Simulation summary

When CaMg2As2 in P-3m1 (P = 4 GPa) is calculated with GW (G₀W₀@PBE), the theoretical energy gap is 1.9 eV.

When CsCl-type CoAl (-1% uniaxial strain parallel to [001]) is calculated with r²SCAN (remark: doubtful), the average band velocity magnitude at E_F is 2.943 10⁵ m/s.

When ZnSO4 in I-4 is calculated with GGA-PBEsol (remark: without LO-TO splitting), the highest phonon wavenumber at q = 0 (without LO–TO splitting) is 1064 1/cm.

When Al3P2As in P3m1 is calculated with PET-OMat-S (machine-learned potential), the formation energy is -0.6 eV atom⁻¹.